Computed values

Compound & Symmetry & Case & Functional & Remark & Result \\
\hline
non-crystalline Al$_2$O$_3$ carrying 7.2 OH per nm² of surface & - & Ti atom (bonded to 4 F, and to 3 O of the surface) of intact adsorbed TiF4, θ = 0.90 nm⁻² & r²SCAN on r²SCAN+rVV10 geometries & one small patch, and a learned potential made the glass; the surface is metastable, as it has a lower form; partly dissociated, with a bond stretched by over 18%; a bond of the surface opens; less sure, as electrons probably drifted into a level that the hole pulls down & Bader charge of Ti (with the core hole, counting its charge) 2.23 e; adsorbate's gain of Bader electrons with the core hole (which overstates the charge transfer) 0.56 \\
diamond-cubic Ge & Fd-3m & vacancy of Ge next to a vacancy of Ge, at the measured lattice, charge -2, spin 1, about C2h symmetry, nucleus: Ge with 3 Ge at 2.49 to 2.51 Å, 3.35 Å from the atom with the most spin, mean of 2 alike & DD-PBE0 on HSE06 geometries & the ground state is unsure; probably depends on the cell's size; the isotropic part lacks core polarization & isotropic ⁷³Ge hyperfine coupling a -44.1 MHz; axial ⁷³Ge hyperfine coupling b (A∥ = a + 2b) -1.24 MHz \\
amorphous 2:1:1 indium-gallium-zinc oxide & - & O atom (bonded to 1 In, 1 Ga and 2 Zn at 1.84 to 2.64 Å), non-defective cell, melt-quench realization 4 & LAK on r²SCAN geometries & such values missed their lab check; a learned potential made the glass & quadrupole coupling C_Q of ¹⁷O -4.03 MHz \\
amorphous 1:3:2 indium-gallium-zinc oxide & - & Zn atom (bonded to 4 O; 3.60 Å from the defect) (the lower in coupling of 2 such) at an O vacancy (charge +2; the missing O was bonded to 2 In and 1 Zn; nearest metals In at 2.2 Å, In at 2.5 Å, Zn at 2.7 Å, Ga at 3.4 Å and Ga at 3.5 Å) & LAK on r²SCAN geometries & such values missed their lab check; a learned potential made the glass; includes a lasting rearrangement of the glass & quadrupole coupling C_Q of ⁶⁷Zn 21.0 MHz \\
the reaction HCHO* → CH2* + O* on Al/Ni-terminated NiAl(110) & - & - & harmonic transition-state theory on RPBE//rev-vdW-DF2 & - & log10 of the forward rate constant in s⁻¹ (200 °C) 6.4; log10 of the forward rate constant in s⁻¹ (300 °C) 7.6; log10 of the forward rate constant in s⁻¹ (400 °C) 8.5; log10 of the backward rate constant in s⁻¹ (300 °C, per site at unit coverages) 3.6; log10 of the reaction probability per collision from the gas (300 °C) -6.7 \\
homogeneous gas reaction in which Co(CO)$_2$(NO) oxidatively adds NH$_3$ to afford CoH(NH$_2$)(CO)$_2$(NO) & - & - & r²SCAN-D4//ωB97X-D3(BJ) & the same calculation in ωB97M-V missed its lab check on transition metals' reaction enthalpies; spin-contaminated; a species has a lower, rearranged form; the path may end in a higher isomer of the product & reaction enthalpy at 298 K 84.8 kJ/mol \\
uncoated Cu$_2$O(111) substrate & - & ordered monolayer of the carboxylic acid C7H5F9O2 (R-COOH → RCOO* + H*, R = 1H,1H,2H,2H-perfluorohexyl, H* on a surface anion), surface density 3.23 molecules per nm², 1 in each cell & rev-vdW-DF2 & a non-stoichiometric surface may be more stable; protons moved, so the layer isn't quite the equation's product; includes a rearrangement of the surface & number of gauche bonds in the tails 0 per cell; mean number of bonds to the surface 1 per molecule; bond length from the molecule's O to the surface's Cu 1.87 Å \\
ZnInGaO4 & R3m & interstitial Ta & r2SCAN & this charge state isn't settled & distance from the Ta atom to its nearest neighbour, O (charge +3) 1.92 Å \\